{"formula": "Pd₃CuS (palladium copper sulfide)", "sg": "#4", "xc": "DFT (r2SCAN)", "field gradient Vzz (Cu) [×10²¹ V/m²]": 2.25, "field gradient's asymmetry (Cu)": 0.69, "quadrupole coupling size (Cu) [MHz]": 11.9, "highest NQR line (Cu) [MHz]": 6.43, "field gradient Vzz (S) [×10²¹ V/m²]": -4.52, "field gradient's asymmetry (S)": 0.52}
{"formula": "Ti6AuSb", "sg": "Pm-3", "xc": "DFT (r2SCAN)", "mean Bader charge (Ti) [e]": 0.72, "mean Bader charge (Au) [e]": -2.55, "mean Bader charge (Sb) [e]": -1.79}
{"formula": "ordered ZnTe₀.₅Se₀.₅", "sg": "#122", "xc": "r2SCAN+rVV10 shifted to the HSE06 gap", "computed onset above band gap [eV]": 0.07, "onset of direct absorption at 10 per μm [eV]": 3.48, "direct absorption at 589 nm [per μm]": 0.00, "efficiency of an ideal solar cell 0.5 μm thick by direct absorption [%]": 14.7}
{"formula": "AgZn3", "sg": "Cmcm", "xc": "DFT (r2SCAN)", "reflectance (450 nm) [%]": 76, "reflectance (550 nm) [%]": 69, "reflectance (633 nm) [%]": 62, "reflectance (650 nm) [%]": 60}
{"formula": "CuMn₃O₈ (copper manganese oxide)", "sg": "#166", "xc": "r2SCAN+U+rVV10", "states at the Fermi level per eV per atom of its element (Cu 3d)": 0.31, "states at the Fermi level per eV per atom of its element (Mn 3d)": 0.054, "states at the Fermi level per eV per atom of its element (O 2p)": 0.20}
{"formula": "Hf2Ti3C4", "sg": "C2/m", "xc": "DFT (r2SCAN)", "states at the Fermi level per eV per atom of its element (Hf 5d)": 0.36, "states at the Fermi level per eV per atom of its element (Ti 3d)": 0.41, "states at the Fermi level per eV per atom of its element (C 2p)": 0.066}
{"formula": "Ca-Cu compound CaCu₂", "sg": "#74", "xc": "DFT (r2SCAN)", "quadrupole coupling size (Cu) [MHz]": 13.3, "highest NQR line (Cu) [MHz]": 6.87}
{"formula": "La-Pd-Zn compound La₂PdZn", "sg": "#11", "xc": "DFT (r2SCAN)", "plasma frequency [eV]": 2.85, "rms Fermi velocity [×10⁵ m/s]": 3.13, "resistivity times mean free path [×10⁻¹⁶ Ω m²]": 20.8, "lowest plasma frequency [eV]": 2.52, "highest plasma frequency [eV]": 3.12, "resistivity times mean free path along best axis [×10⁻¹⁶ Ω m²]": 17.7}